Computed values

At the GGA-PBEsol level, Li4Si2Se3S3 in P1, #1 shows a static dielectric constant κ of 7.7.

At the MS0 level, the TaWSi4(110) surface in P4/mmm, #123 (4.6 Å film) shows a N(E) within ~0.2 eV of E_F of 0.626 states/eV per atom.

According to GGA-PBEsol, Bi substituting for Te (Bi_Te) (site 4 of 4) in Cd3Zn5S4Te4 in P3m1, #156 (1 in 12) has a substitution energy E_sub of 1.56 eV.

According to HSE, Pb substituting for Ge (Pb_Ge) in scandium monogermanide (ScGe) in Pnma, #62 (12.5% Pb) has a N(E) within ~0.4 eV of E_F of 0.379 states/eV per atom.

At the r²SCAN level, the Ba4SbTe2Br(100) surface in I4/mmm, #139 (10.3 Å film) shows an IP of 3.27 eV.

According to HSE, the (100) surface of Ag2Ga2SSe3 in C2 (5.4 Å film) has a specific surface energy of 0.64 J/m².

According to HSE, the YSc2Sb3(100) surface in I4/mmm, #139 (4.2 Å film) has a calculated direct gap E_g,dir of 1.592 eV.

According to LDA, neutral O at an interstitial site (O_i) in Pd5Au2Sb in C2/m, #12 (32-atom cell) has a N(E) within ~0.4 eV of E_F of 0.461 states/eV per atom.